Simulation summary

formula  space group  method  result
Fe2CaB6  Immm  DFT-r2SCAN  nearest neighbours (B–B) 1.73 Å; nearest neighbours (Fe–B) 2.07 Å; nearest neighbours (Ca–B) 2.76 Å
Al3CoEr2  P63/mmc  DFT-r2SCAN  net moment without 4f moments 0.00 μB per formula unit